Simulation summary

Calculations on cyclo[C(CHCH<sub>2</sub>)CHCHCHCH]* + O* → cyclo[C(CHCH)CHCHCHCH]* + OH* on Rh(211) with rev-vdW-DF2 yield a C-H distance in the transition state (breaking bond) of 1.40 Å, a H-O distance in the transition state (forming bond) of 1.21 Å, a magnitude of the transition state's imaginary frequency (rigid slab) of 1398 cm-1, a net Bader charge on the adsorbate in the transition state of -0.89 e and a zero-point correction to the forward barrier of -0.19 eV.

Calculations on t-ZrO<sub>2</sub> (space group P42/nmc) co-doped with 3.12% Al and 3.12% Y on cation sites plus 1.56% compensating V_O per O site (zero stress, one Zr<sub>30</sub>AlYO<sub>63</sub> special quasirandom structure (SQS)) with r2SCAN (remark: not checked against measurements) yield a mean optical permittivity of 4.97.